| Formula | Case | Theory | Remark | Quadrupole coupling C_Q of ⁷¹Ga [MHz] |
|---|---|---|---|---|
| amorphous form of InGaZnO4 | Ga atom (bonded to 4 O at 1.82 to 1.87 Å), defect-free, quenched sample 2 | LAK on r²SCAN geometries | such values missed their lab check; a learned potential made the glass | 25.8 |
| amorphous form of Ga2O3 | Ga atom (bonded to 4 O at 1.83 to 1.87 Å), defect-free, quenched sample 3 | HSE06 on r²SCAN geometries | such values missed their lab check; a learned potential made the glass; the sign means little, as η is near 1 | -12.8 |
| amorphous In-Ga-Zn-O (In:Ga:Zn = 1:3:2) | Ga atom (bonded to 4 O; 3.93 Å from the defect) at interstitial H (charge -1; as H on metal; nearest metals Zn at 1.7 Å, Zn at 2.1 Å, Ga at 2.5 Å, In at 3.2 Å and Zn at 3.4 Å) | LAK on r²SCAN geometries | such values missed their lab check; a learned potential made the glass; usually not the lowest form at this charge | -21.3 |
| amorphous indium gallium oxide with an atomic In:Ga ratio of 2:1 | Ga atom (bonded to 5 O at 1.86 to 2.03 Å), defect-free, quenched sample 2 | HSE06 on r²SCAN geometries | such values missed their lab check; a learned potential made the glass | 19.8 |